According to DFT-r2SCAN, the Y3PSb2 (100) surface (space group I4/mmm) (thickness t = 8.4 Å) has a mean nearest-neighbour distance of 2.877 Å, a film thickness measured between the outermost atomic centers of 7.035 Å and a min. internuclear distance of 2.752 Å.
According to N12, NbAu2 (space group P6/mmm) has a DOS within ~0.4 eV of E_F of 0.386 states/eV per atom.
According to r2SCAN+SOC, a Sb-on-Si substitution in NiSi (space group Pmmn) (on 1 of 16 sublattice sites) (remark: doubtful: it includes the strain energy of another functional's geometry) has a substitution energy of 2.35 eV.
At the DFT-HSE06 level, a Ge-on-Al substitution in titanite-type CaAlTaO5 (on 1 of 4 sublattice sites) shows a calculated widest DOS gap near the Fermi level E_F of 4.956 eV, a calculated E_gap (HOMO-LUMO) of 0.000 eV, a M_tot per cell of 0.999 Bohr magnetons and a maximum site-projected spin moment of 0.252 Bohr magnetons.
According to DFT-r2SCAN, the Sc4HfCu5 (101) surface (space group P4/mmm) (thickness t = 9.4 Å) has a work function of 3.67 eV.
According to MS0, Hf3Zr2CN4 (space group C2/m) has a DOS within ~0.4 eV of E_F of 0.268 states/eV per atom.
According to DFT (LDA), the RuIr4 (100) surface (space group I4/m) (thickness t = 12.1 Å) (remark: doubtful: it includes the strain energy of another functional's geometry) has a surface energy of 3.90 J/m².
At the BLYP level, Pd substituting for Cu in Cu2ZnSnS4 (space group I-42m) (1 in 10) shows a calculated E_gap (HOMO-LUMO) of 0.000 eV.
At the DFT-r2SCAN level, ordered AgNbSe2.5S0.5 (space group Amm2) shows a volumetric mass density of 6.636 g/cm³, a mean nearest-neighbour distance of 2.586 Å, a cell length a of 8.191 Å, a b of 3.523 Å and a lattice parameter c of 14.37 Å.
At the MS-PBEl level, a 2D form of TaSiTe (space group P4/nmm) (2L) shows a calculated band gap of 0.00 eV.
At the DFT-HSE06 level, HfIrNi (space group P2_1/m) shows a calculated band gap of 0.00 eV.
According to MACE-MPA-0 (machine-learned potential), the Ta2Ni3 (110) surface (space group P4/nmm) (thickness t = 4.4 Å) has a surface energy of 1.89 J/m².
At the DFT-r2SCAN level, the Ti3SiO (110) surface (space group Cmcm) (thickness t = 9.0 Å) shows a mean nearest-neighbour distance of 2.144 Å, a film thickness measured between the outermost atomic centers of 7.992 Å and a min. internuclear distance of 1.995 Å.
According to DFT-r2SCAN, a neutral Se-on-Pb antisite in HPbSeBr (space group C2/m) (24-atom simulation cell, with respect to the elemental phases) (remark: doubtful: it includes the strain energy of another functional's geometry) has a defect formation enthalpy ΔH_f of 1.88 eV.
According to HSE12, the Au2Cu3 (0001) surface (space group R-3m) (thickness t = 14.3 Å) has a calculated band gap of 0.00 eV.
According to optB88-vdW, a Na-on-Sr substitution (next to 4 Ag and 3 Ga) in Sr2AgGa (space group P2_1/m) (on 1 of 16 sublattice sites) has a DOS within ~0.4 eV of E_F of 0.708 states/eV per atom.
At the SOGGA level, Bi substituting for Zr (12-fold site) in Zr5Te4 (space group I4/m) (1 in 15) (remark: doubtful: it includes the strain energy of another functional's geometry) shows a substitution energy of 0.95 eV.
According to SOGGA, CoPdNi2 (space group Cm) has a DOS within ~0.4 eV of E_F of 1.257 states/eV per atom, a degree of spin polarisation around E_F of -64.18 % and a maximum site-projected spin moment of 1.786 Bohr magnetons.
According to sX-LDA, ordered Al0.5Ga0.5Sb0.5As0.5 (space group Cmmm) (remark: doubtful: it includes the strain energy of another functional's geometry) has an Al2SbAs–Ga2SbAs mixing energy (Cmmm endmembers as reference) of 5.788 meV per atom.
According to PET-MAD-S 1.6 (machine-learned potential), a neutral As-on-S antisite in AgAsS (space group Pnma) (48-atom cell, from the pure elements) has a defect formation enthalpy ΔH_f of 1.18 eV.
At the DFT-r2SCAN level, a Cu-on-Mo substitution in A15 Mo3Si (on 1 of 24 sublattice sites) shows a substitution energy of 1.91 eV.
At the r2SCAN+D3(BJ) level, a Ge-on-Sn substitution (site 2 of 2) in Sn2PtS3Se3 (space group P3m1) (on 1 of 8 sublattice sites) shows a substitution energy of 0.92 eV.
According to DFT-r2SCAN, the TaWAu (100) surface (space group P4/nmm) (thickness t = 8.2 Å) has a mean nearest-neighbour distance of 2.719 Å, a film thickness measured between the outermost atomic centers of 6.988 Å and a min. internuclear distance of 2.637 Å.
According to r2SCAN+D3(BJ), a neutral vacancy on the Zr sublattice (site 2 of 2) in Zr2TiSiO8 (space group Cmm2) (48-atom supercell) has a M_tot per cell of 4 Bohr magnetons and a maximum site-projected spin moment of 0.694 Bohr magnetons.
According to r2SCAN+SOC, a neutral vacancy on the N sublattice in W2MoN3 (space group C2) (36-atom supercell) has a DOS within ~0.4 eV of E_F of 0.478 states/eV per atom.
According to DFT-PBEsol, a neutral Al interstitial in Sc2AgAl2 (space group P4/mbm) (30-atom supercell) has a DOS within ~0.4 eV of E_F of 0.636 states/eV per atom.
According to DFT-HSE06, ordered AlP0.625As0.375 (space group Pm) has a ΔH_f of -0.69 eV per atom.
According to DFT (LDA), the La5YAs6 (010) surface (space group C2/m) (thickness t = 19.3 Å) (remark: doubtful: it includes the strain energy of another functional's geometry) has a surface energy of 1.31 J/m².
According to vdW-DF3-opt1, TaMo3Se2S4Te2 (space group Cm) has a DOS within ~0.4 eV of E_F of 0.311 states/eV per atom.
According to vdW-DF-cx, a neutral La vacancy (next to 2 P, 1 Sb and 3 Te) in La8SbP3Te4 (space group R-3m) (32-atom cell) has a DOS within ~0.4 eV of E_F of 0.370 states/eV per atom.
According to optPBE-vdW, YZr5In6 (space group Immm) has a DOS within ~0.4 eV of E_F of 0.747 states/eV per atom.
At the DFT-PBEsol level, a neutral vacancy on the Mg sublattice (next to 1 Ca, 10 Mg and 1 Zr) in CaMg14Zr (space group P-6m2) (32-atom supercell) (remark: doubtful) shows a DOS within ~0.4 eV of E_F of 0.537 states/eV per atom.